Sr3Ag4In4 (Immm) was studied in r2SCAN meta-GGA, where its L* (CIELAB colour) equals 86, its colour parameter a* equals -1, its CIE b* equals 17 and its CIE 1976 a,b chroma equals 17.
Within r2SCAN meta-GGA, MgPtAl5 (P4/mmm) is found to have a L* (CIELAB colour) of 89, a colour parameter a* of -3, a CIE b* of 2 and a CIE 1976 a,b chroma of 3.
Within r2SCAN+rVV10, CaSn2P2 (R-3m) is found to have a L* (CIELAB colour) of 72, a colour parameter a* of 2, a CIE b* of -6 and a CIE 1976 a,b chroma of 6.
Ti6CS2 (C2/m) was studied in r2SCAN meta-GGA, where its L* (CIELAB colour) equals 78, its colour parameter a* equals 0.00, its CIE b* equals 3 and its CIE 1976 a,b chroma equals 3.
Within r2SCAN meta-GGA, Pt12CuZn3 (P4/mmm) is found to have a L* (CIELAB colour) of 85, a colour parameter a* of -1, a CIE b* of 5 and a CIE 1976 a,b chroma of 5.
Within r2SCAN meta-GGA, ZrNbNi (P21/m) is found to have a L* (CIELAB colour) of 82, a colour parameter a* of 2, a CIE b* of 4 and a CIE 1976 a,b chroma of 4.
Within r2SCAN meta-GGA, YMgNi2Ge2 (P-3m1) is found to have a L* (CIELAB colour) of 71, a colour parameter a* of 1, a CIE b* of 9 and a CIE 1976 a,b chroma of 9.
Within r2SCAN meta-GGA, Ti9In2Ga (P4/mmm) is found to have a L* (CIELAB colour) of 80, a colour parameter a* of 4, a CIE b* of 8 and a CIE 1976 a,b chroma of 9.
Ba2AuSi3 (Fmmm) was studied in r2SCAN meta-GGA, where its L* (CIELAB colour) equals 70, its colour parameter a* equals -1, its CIE b* equals 2 and its CIE 1976 a,b chroma equals 2.
SrPt2AlSi (I-4m2) was studied in r2SCAN meta-GGA, where its L* (CIELAB colour) equals 85, its colour parameter a* equals 3, its CIE b* equals 6 and its CIE 1976 a,b chroma equals 7.
Hf3VFe4 (P4/mmm) was studied in r2SCAN meta-GGA, where its L* (CIELAB colour) equals 76, its colour parameter a* equals 0.00, its CIE b* equals 2 and its CIE 1976 a,b chroma equals 2.
La2MgPt2 (P4/mbm) was studied in r2SCAN meta-GGA, where its L* (CIELAB colour) equals 72, its colour parameter a* equals 11, its CIE b* equals 0.00 and its CIE 1976 a,b chroma equals 11.
Within r2SCAN+U, BiCu3Ni4O12 (Im-3) is found to have a L* (CIELAB colour) of 60, a colour parameter a* of 4, a CIE b* of 1 and a CIE 1976 a,b chroma of 4.
Within r2SCAN meta-GGA, Y2Ag2In (P4/mbm) is found to have a L* (CIELAB colour) of 75, a colour parameter a* of 4, a CIE b* of 0.00 and a CIE 1976 a,b chroma of 4.
Pd2PtCu4 (Immm) was studied in r2SCAN meta-GGA, where its L* (CIELAB colour) equals 82, its colour parameter a* equals -1, its CIE b* equals 5 and its CIE 1976 a,b chroma equals 5.
Within r2SCAN meta-GGA, SrIr2Sn2 (I4/mmm) is found to have a L* (CIELAB colour) of 71, a colour parameter a* of 2, a CIE b* of 3 and a CIE 1976 a,b chroma of 3.
Ti3AuC (Pm-3m) was studied in r2SCAN meta-GGA, where its L* (CIELAB colour) equals 79, its colour parameter a* equals -2, its CIE b* equals 7 and its CIE 1976 a,b chroma equals 7.
Within r2SCAN meta-GGA, Sc3ZrB8 (P6/mmm) is found to have a L* (CIELAB colour) of 69, a colour parameter a* of -4, a CIE b* of -4 and a CIE 1976 a,b chroma of 6.
ZrTiCr4 (F-43m) was studied in r2SCAN meta-GGA, where its L* (CIELAB colour) equals 81, its colour parameter a* equals 2, its CIE b* equals 2 and its CIE 1976 a,b chroma equals 3.
Yb2Pd6In13 (C2/m) was studied in r2SCAN meta-GGA, where its L* (CIELAB colour) equals 85, its colour parameter a* equals 0.00, its CIE b* equals 1 and its CIE 1976 a,b chroma equals 1.
Within r2SCAN meta-GGA, YMgPd4Ga2 (P4/mmm) is found to have a L* (CIELAB colour) of 74, a colour parameter a* of -2, a CIE b* of 8 and a CIE 1976 a,b chroma of 8.
Within r2SCAN meta-GGA, Nb5B2P (I4/mcm) is found to have a L* (CIELAB colour) of 77, a colour parameter a* of 1, a CIE b* of 2 and a CIE 1976 a,b chroma of 3.
CrSb2 (Pnnm) was studied in r2SCAN meta-GGA, where its L* (CIELAB colour) equals 78, its colour parameter a* equals 2, its CIE b* equals -1 and its CIE 1976 a,b chroma equals 2.
Within r2SCAN meta-GGA, MgRh3Ga2 (P-3m1) is found to have a L* (CIELAB colour) of 76, a colour parameter a* of 0.00, a CIE b* of 0.00 and a CIE 1976 a,b chroma of 0.00.
Within r2SCAN meta-GGA, Zr2V2C3 (C2/m) is found to have a L* (CIELAB colour) of 76, a colour parameter a* of -1, a CIE b* of 5 and a CIE 1976 a,b chroma of 5.
Within r2SCAN meta-GGA, Co3AuSi6 (R-3m) is found to have a L* (CIELAB colour) of 71, a colour parameter a* of 2, a CIE b* of 5 and a CIE 1976 a,b chroma of 5.
Sr2Zn2Al (Immm) was studied in r2SCAN meta-GGA, where its L* (CIELAB colour) equals 84, its colour parameter a* equals -3, its CIE b* equals 8 and its CIE 1976 a,b chroma equals 9.
Within r2SCAN+rVV10, LaScSb2 (R-3m) is found to have a L* (CIELAB colour) of 70, a colour parameter a* of 2, a CIE b* of -1 and a CIE 1976 a,b chroma of 2.
Within r2SCAN meta-GGA, Nb4AuC2Sb (P-6m2) is found to have a L* (CIELAB colour) of 78, a colour parameter a* of 2, a CIE b* of 2 and a CIE 1976 a,b chroma of 3.
AuTa2Se6 (C2/m) was studied in r2SCAN+rVV10, where its L* (CIELAB colour) equals 67, its colour parameter a* equals -1, its CIE b* equals -1 and its CIE 1976 a,b chroma equals 1.
Y3N2S (P-3m1) was studied in r2SCAN meta-GGA, where its L* (CIELAB colour) equals 40, its colour parameter a* equals 20, its CIE b* equals -1 and its CIE 1976 a,b chroma equals 20.
Within r2SCAN meta-GGA, Sc3Mg4Au4 (Immm) is found to have a L* (CIELAB colour) of 83, a colour parameter a* of -3, a CIE b* of 10 and a CIE 1976 a,b chroma of 10.